| formula | space group | case | functional | remark | formation energy per atom [eV atom⁻¹] |
|---|---|---|---|---|---|
| CoCu₄In₃ | P3m1, No. 156 | - | PBEsol | - | 0.34 |
| AgAl₂Te₄ | P4̄2m, No. 111 | - | r2SCAN+D4 | - | -0.38 |
| BaCaSn2O6 | R32 | - | SevenNet-l3i5 (machine-learned potential) | - | -2.16 |
| Y₆Al₃O₂ | I4/mmm, No. 139 | - | LDA | doubtful: it includes the strain energy of another functional's geometry | -1.36 |
| SbGaNAs | Pmm2, No. 25 | - | MACE-MPA-0 (machine-learned potential) | doubtful: it relaxed to a cell whose proportions differ from the given one's by over 8% | 0.15 |
| Pb₆S₅ | C2/m, No. 12 | - | TM | doubtful: it includes the strain energy of another functional's geometry | -0.45 |
| NiGeO3 | R32 | R32 order with 88% unlike pairs | N12 | not the ground state; doubtful: it includes the strain energy of another functional's geometry | -1.22 |
| Fe₅Tl | P4/mmm, No. 123 | - | PET-OMat-S (machine-learned potential) | - | 0.26 |